1. Y<sub>3</sub>Sb (space group P1), neutral H<sub>i</sub>, yttrium-rich, 32 atoms/cell: HSE06 (remark: doubtful: it includes the strain energy of another functional's geometry) E<sub>f</sub> -1.08 eV
2. Ti<sub>3</sub>PtSe<sub>6</sub> (space group R-3), neutral Pt<sub>Se</sub>, 30 atoms per supercell, pure elements as reference: HSE06 (remark: doubtful: it includes the strain energy of another functional's geometry) E<sub>f</sub> 1.34 eV
3. Cs<sub>4</sub>AsI (space group R-3m), neutral V<sub>Cs</sub> (next to 1 As), 24 atoms per supercell, pure elements as reference: PET-MAD-S 1.6 (machine-learned potential) E<sub>f</sub> 1.01 eV
4. Co<sub>4</sub>GaAl<sub>3</sub> (space group Pmmm), neutral V<sub>Co</sub> (next to 4 Al and 4 Ga), 32 atoms per supercell, pure elements as reference: optPBE-vdW E<sub>f</sub> 0.58 eV
5. Hg2SSe (space group P3m1), neutral Hg vacancy (next to 1 S and 3 Se), 36-atom cell, from the pure elements: optB88-vdW (remark: doubtful: it includes the strain energy of another functional's geometry) E<sub>f</sub> 1.27 eV
6. ZrRh<sub>6</sub>Ge<sub>4</sub> (space group P-6m2), neutral V<sub>Rh</sub> (5-fold site), 33 atoms per supercell, pure elements as reference: PET-OMat-S (machine-learned potential) E<sub>f</sub> 1.42 eV
7. La<sub>2</sub>Pt<sub>3</sub>Al<sub>4</sub>Sn (space group P-4m2), neutral V<sub>Al</sub> (site 3 of 3), 30 atoms per supercell, pure elements as reference: optPBE-vdW (remark: doubtful: it includes the strain energy of another functional's geometry) E<sub>f</sub> 0.76 eV
8. MgV<sub>4</sub>O<sub>10</sub> (space group P-1), neutral v<sub>O</sub> (site 3 of 5), 30 atoms per supercell, pure elements as reference: r2SCAN E<sub>f</sub> 4.72 eV